DFT results

Formula & Symmetry & System & Functional & Remark & Result \\
\hline
OH/H-terminated Ge(100)-(2×1) (one of each per dimer, all OH on the same side of the dimer row) & - & C atom (in C9H24HfN3; bonded to 3 H and N; one of 3 alike) of the adsorbed product of the step O-H* + Hf(NEtMe)4 → O-Hf(NEtMe)3* + HNEtMe, coverage 0.78 per nm² & r²SCAN+rVV10 & the product may have lower forms & smallest bond length d(C–H) 1.09 Å; length of the longest carbon–hydrogen bond 1.10 Å; C-N bond distance 1.45 Å; height along the surface normal, measured from the adsorbate-free slab's topmost heavy atom 4.4 Å \\
MgO & Fm-3m & recoiling Mg atom, bonded to 6 O, 184-atom cell at 0 K, kicked along [-0.03 0.87 1], 41° from pointing at a bonded neighbour, on a line that passes 0.2 Å from the Mg atom 3.0 Å ahead & r²SCAN molecular dynamics & this method missed its lab check in oxides; may depend on the cell's size, as an interstitial ended nearer an image of its vacancy; from the kinematics of one head-on collision with a free atom & E$_{min}$ of Xe ions to transfer E$_{d}$ (any surviving defect) 70.9 eV; knock-on threshold E$_{th}$ (incident electron energy, any stable defect) 316 keV \\
RuTi & No. 221 & substitutional molybdenum on the ruthenium site, rich limits set by the pure elements or spontaneous vacancies, ignoring other compounds & r²SCAN & not checked against measurements & heat of solution of bulk molybdenum at the Ru-rich limit 1.15 eV; heat of solution of bulk molybdenum at the Ti-rich limit -0.55 eV \\
gas-phase reaction PbCl$_{3}$⁻ → PbCl$_{2}$ + Cl⁻ & - & - & ωB97M-V//ωB97X-D3(BJ) & not checked against measurements & energy of dissociation at 0 K 2.29 eV \\
the gas-phase dissociation SiFBrI⁺ → SiFBr + I⁺ & - & - & ωB97M-V//ωB97X-D3(BJ) & not checked against measurements & energy of dissociation at 0 K 3.76 eV \\
gaseous Sc(OH)3 & - & name: trihydroxoscandium & binary-encounter-Bethe (BEB) theory on Hartree-Fock orbitals with an ωB97M-V threshold & not checked against measurements; Hartree-Fock's electronic state may differ from DFT's & peak value of the total electron ionisation cross-section Q$_{ion}$ 8.78 Å²; electron impact energy at maximum σ$_{ion}$ 93 eV \\
OH-terminated a-InGaZnO$_{4}$ (rearranged) after substitution of Br for 5.2 OH per nm² & - & reaction OH(surface) + HBr(g) → Br(surface) + H2O(g), 1.16 nm² cell & RPBE//r²SCAN+rVV10 & not checked against measurements; a rebuilt layer, which a real surface needn't reach; one patch of a glass that a learned potential made & integral reaction energy at this coverage, averaged from zero coverage -0.53 eV; average ΔE of reaction over the coverage range from 3.4 per nm² to the present coverage -0.09 eV \\
4H-SiC & P63mc & interstitial W, net spin 0 μB at charge +2 and 1 μB at charge +1 & HSE06 & such energies were too low in their lab check & vertical emission energy for radiative electron capture at charge state +2 1.47 eV; optical ionization energy (vertical) for electron detrapping from charge +1 2.36 eV; photon energy of vertical emission on hole capture at charge +1, if radiative 0.78 eV; vertical optical ionization energy, hole to the valence band, initial charge state +2 1.67 eV \\
YNi4B & P6/mmm & - & r²SCAN & not checked against measurements & B-p fraction of the projected DOS at the Fermi energy 10 % \\
amorphous In-Ga-Zn oxide (In:Ga:Zn = 3:1:2) & - & O atom (bonded to 3 In and 1 Zn at 1.99 to 2.31 Å), defect-free, quenched sample 1 & HSE06 on r²SCAN geometries & such values missed their lab check; a learned potential made the glass & oxygen-17 quadrupolar coupling C_Q -1.58 MHz \\
slab model of the tetragonal ZrO$_{2}$ (101) surface (P42/nmc, free-standing, 5 cation layers) & - & indexed on a 3.6 × 3.6 × 5.2 Å cell, with 2 H2O taken up on each face per 45 Å² cell & r²SCAN+rVV10 & not checked against measurements & interlayer spacing between cation layers 1 and 2 (numbered from the surface, averaged over both faces) 3.037 Å; interlayer spacing between cation layers 2 and 3 (numbered from the surface, averaged over both faces) 2.984 Å \\
the aqueous cleavage of the Ge-H bond of GeH2(GeH3)-H (a cluster model of germanium) by OH⁻ & - & 3 further explicit waters, etchant at 1 mol/L, direct path with no adduct & r²SCAN-D4/SMD//B3LYP-D4 & this method missed its lab check; rough, as its top isn't a saddle; ωB97M-V's barriers for Ge and SiGe are far above those from measured etch rates & ΔG‡ at 25 °C (maximum rise in G from the reactants or any prior minimum) 126.9 kJ/mol; log10(k$_{Eyring}$/s⁻¹) per bond at 25 °C with 1 mol/L etchant -9.4 \\
P21/c-phase HfO$_{2}$ with 12.5% of cation sites Al, 6.25% of cation sites Ti and 3.12% of O sites vacant to compensate charge & - & stress-free, one quasi-random Hf26Al4Ti2O62 cell & r²SCAN+rVV10 & - & mean static k value at fixed strain 17.5; minimum principal value of the static relative permittivity tensor at fixed strain 15.1; intermediate principal value of the clamped static dielectric tensor 17.9; largest principal static dielectric constant at fixed strain 19.7 \\
amorphous Si3N4 with 4.3 NH2 and 4.3 NH per nm² & - & Cl atom (bonded to Si; accepting an H bond from N; Cl-Si 2.21 Å) of intact adsorbed SiHCl3, coverage 0.86 per nm² & r²SCAN ΔSCF on r²SCAN+rVV10 geometries & its lab check passed, but had no case like this; one small patch, and a learned potential made the glass; the surface is metastable, as it has a lower form & Cl 2p3/2 XPS binding energy referred to the vacuum level of the surface before adsorption and calibrated to a single measured peak 202.76 eV \\
holes self-trapped as a peroxide in the +2 charge state in amorphous indium gallium oxide (In:Ga atomic ratio 3:1) & - & on atoms within a few Å of an O site at the top of the valence band, originally bonded to Ga at 1.90 Å, In at 2.13 Å, In at 2.18 Å & DD-PBE0 & a learned potential made the glass; not checked against measurements, and a related check on crystals missed; a single hole may be bound too weakly; one site in one model; includes a lasting rearrangement of the glass & (2+/+) thermodynamic transition level below the conduction band edge 1.11 eV; (2+/+) thermodynamic transition level above the valence band edge 1.92 eV \\
aluminum and vanadium co-doped tetragonal-phase HfO$_{2}$ (P42/nmc), at 6.25% and 6.25% of cation sites, respectively & - & stress-free, one quasi-random Hf28Al2V2O64 cell & HSE06 & not checked against measurements; the tetragonal cell is distorted, and is tetragonal only on average & minimum pseudocubic lattice parameter 5.040 Å; intermediate axis length of the pseudocubic unit cell 5.062 Å; long-axis lattice parameter of the pseudocubic cell 5.205 Å \\
an isolated pair of neutral P and Kr atoms & - & lowest electronic state found, spin-unrestricted & scalar-relativistic r²SCAN & - & net unpaired electron count at an internuclear distance of 0.2 Å 1; net unpaired electron count at an internuclear distance of 0.25 Å 3; net unpaired electron count at an internuclear distance of 0.3 Å 3; net unpaired electron count at an internuclear distance of 0.35 Å 3; net unpaired electron count at an internuclear distance of 0.4 Å 3; net unpaired electron count at an internuclear distance of 0.45 Å 3 \\
gallium and tantalum co-doped tetragonal-phase ZrO$_{2}$ (P42/nmc), at 6.25% and 6.25% of cation sites, respectively & - & stress-free, one quasi-random Zr28Ga2Ta2O64 cell & r²SCAN+rVV10 & this method missed its lab check; the cell is held, and may deform if free & mean static k value at fixed strain 54.9; minimum principal value of the static relative permittivity tensor at fixed strain 18.0; intermediate principal value of the clamped static dielectric tensor 67.9; largest principal static dielectric constant at fixed strain 78.7 \\
Cr on Zr's site in free-standing monolayer 1T-ZrS2 & - & - & HSE06 & - & stable charge state at midgap Fermi level -1 e; largest stable q (signed) 1 e; most negative stable charge state -1 e \\
gaseous MoF(OH)⁻ & - & sextet, anion of: fluoro(hydroxo)molybdenum & ωB97X-D3(BJ) & a ground state's spin is unsure & Mo–F separation 2.066 Å; Mo–O separation 2.081 Å; F–Mo–O angle 172 deg \\
Hf$_{0.5}$Zr$_{0.5}$O$_{2}$ in the polar orthorhombic Pca2_1 structure with Al replacing 12.5% and Ce replacing 6.25% of the cations, charge-balanced by vacancies on 3.12% of the O sites & - & stress-free, one quasi-random Hf13Zr13Al4Ce2O62 cell, lowest unconstrained path found for polarization reversal in 32 formula units & r²SCAN+rVV10 & not checked against measurements & polarization switching barrier 55.4 meV per formula unit \\
bare RuAl(110) surface & - & surface Ru atom (bonded to 6 Al and 4 Ru, and to Cl of the adsorbate; level with the adsorbate-free surface's top heavy atom; one of 3 alike) beside reacted WCl6 (split into Cl4W (on Al and Ru) and 2 × Cl (on Al and Ru)), coverage 1.00 per nm² & r²SCAN ΔSCF on r²SCAN+rVV10 geometries & its lab check passed, but had no case like this; other products may be lower & Ru 3d5/2 relative binding energy (substrate line set to zero) 0.02 eV; initial-state part of BE(Ru 3d5/2) − BE(substrate Ru 3d5/2) 0.11 eV; final-state term of ΔE$_{B}$(Ru 3d5/2) relative to the substrate peak -0.09 eV \\
gaseous CF3CF2CH3 & - & name: 1,1,1,2,2-pentafluoropropane & binary-encounter-Bethe (BEB) theory on Hartree-Fock orbitals with an ωB97M-V threshold & its ionization threshold is unsure & peak value of the total electron ionisation cross-section Q$_{ion}$ 9.76 Å² \\
gas-phase reaction MoOCl4 + Si(NH2)(OSiH3)3 → Mo(NHSi(OSiH3)3)(OH)Cl4 & - & second reactant: a molecular model of an amino group on oxide; surface modeled: silicon oxynitride & transition-state theory with Eckart tunneling on PW6B95-D3(BJ)//ωB97X-D3(BJ) (ωB97X-V for some structures) & not checked against measurements & log10 of the high-pressure-limit rate constant (cm³ molecule⁻¹ s⁻¹) at 100 °C -34.1; log10 of the high-pressure-limit rate constant (cm³ molecule⁻¹ s⁻¹) at 200 °C -30.6; log10 of the high-pressure-limit rate constant (cm³ molecule⁻¹ s⁻¹) at 300 °C -28.2; log10 of the high-pressure-limit rate constant (cm³ molecule⁻¹ s⁻¹) at 400 °C -26.5 \\
splitting of Si(OH)$_{3}$-OAs(OH)$_{2}$ (model cluster for arsenic-doped oxide) at its Si–O bond with H$_{3}$PO$_{4}$ as the etchant in aqueous medium & - & 3 further explicit waters, etchant at 1 mol/L, associative path & LC-ωPBE-D3(BJ)/SMD//B3LYP-D4 & this method missed its lab check; the change with temperature is unreliable & log10(k$_{Eyring}$/s⁻¹) per bond at 80 °C with 1 mol/L etchant 1.7; log10(k$_{Eyring}$/s⁻¹) per bond at 160 °C with 1 mol/L etchant 1.7 \\
tetragonal lead titanate & - & substitutional yttrium on the lead site, with the pure elements as reservoirs & HSE06 & a hybrid suits this metal reservoir poorly; not checked against measurements & formation energy with the Fermi level at midgap -6.29 eV; most stable charge state with the Fermi level at midgap 1 e; charge-state +1 formation energy (E$_{F}$ at the VB maximum) -7.86 eV; charge-state 0 formation energy (E$_{F}$ at the VB maximum) -5.02 eV \\
gas-phase reaction Sc(OEt)3 → Sc(OH)(OEt)2 + C2H4 & - & - & ωB97M(2)//PBE0-D3(BJ) & not checked against measurements & reaction enthalpy at 298 K 61.5 kJ/mol \\
(001)-oriented SrTiO$_{3}$/BaTiO$_{3}$ perovskite superlattice & - & 3 and 1 cation planes in turn, stress-free, space group Pc, pseudocubic axes a ≤ b, single domain at 0 K and fixed strain & PBEsol & the same calculation in r2SCAN+rVV10 missed its lab check; a very soft mode makes the permittivity uncertain normal to the layers; functionals disagree over twofold along one direction; the cell is polar, so this may be a frozen ferroelectric's response; omits the quantum motion that keeps real SrTiO3 non-polar & minimum principal static relative permittivity 97.8; intermediate principal static dielectric constant 201; static dielectric constant κ along the highest-permittivity principal axis 221 \\
diamond cubic silicon & No. 227 & substitutional platinum, net spin 0 μB at charge +2 and 1 μB at charge +1 & r²SCAN & one charge would lose its carrier to a band & configuration coordinate displacement ΔQ for the +2/+1 transition 1.89 amu^½ Å; maximum ionic displacement between the +2 and +1 charge states 0.10 Å \\
CH$_{3}$NCCH$_{2}$_ads → CH$_{2}$CNCH$_{2}$_ads + H_ads on silicon-terminated CoSi$_{2}$(111) & - & - & harmonic transition-state theory on RPBE//rev-vdW-DF2 & - & log10 k$_{f}$(200 °C) in s⁻¹ -3.9; log10 k$_{f}$(300 °C) in s⁻¹ -1.1; log10 k$_{f}$(400 °C) in s⁻¹ 0.9; 300 °C reverse rate constant per site at unit coverages, log10(k/s⁻¹) 9.2; base-10 logarithm of the reactive sticking coefficient at 300 °C -8.5 \\
reaction IrOF$_{4}$(g) + e⁻ → IrOF$_{3}$(g) + F⁻(g) & - & - & CCSD(T)//ωB97X-D3(BJ) & not checked against measurements; some of this molecule's thresholds have a large triples correction & thermochemical threshold at 0 K -0.92 eV \\
a-In-Ga-Zn-O with an In:Ga:Zn atomic ratio of 3:2:1 & - & - & G₀W₀@r²SCAN & a learned potential made the glass; larger cells give narrower gaps & calculated gap with band-tail states included 2.80 eV \\